1. CH4 adsorbed on bare bixbyite In2O3(111), coverage 0.56 per nm², intact: r2SCAN+rVV10 shortest nonbonded distance from adsorbate C to surface In 3.25 Å, largest change in C-H bond length on adsorption 0.006 Å
2. CH4 adsorbed on bare InP(110), coverage 0.68 per nm², intact: r2SCAN+rVV10 shortest nonbonded distance from adsorbate C to surface In 3.10 Å, largest change in C-H bond length on adsorption 0.004 Å